| Formula | Space group | Theory | Remark | Magnetization M [Bohr magnetons per atom] |
|---|---|---|---|---|
| orthorhombic WTe₂ | Pmn2₁, No. 31 | r2SCAN-L | - | 0.00 |
| AlB2-type VB2 | P6/mmm | RPBE | - | 0.00 |
| L12 LuPt₃ | Pm3̄m, No. 221 | r2SCAN+D3 | - | 0.00 |
| neodymium orthoferrite (NdFeO₃) | - | r2SCAN0 | in its own antiferromagnetic order; 4f moments left out | 0.00 |